Simulation summary

α-cristobalite SiO₂(101) with a single-silanol density of 4.9 nm⁻², band of the O-H stretch of OH bonded to Hf and Si (one mode per cell) at the reacting site after the step O-H* + Hf(NEt2)4 → O-Hf(NEt2)3* + HNEt2, supercell cross-section 1.6 nm² | PBEsol (remark: not checked against measurements; the product may have lower forms) | infrared intensity (per cell, field normal to the surface): 31 km/mol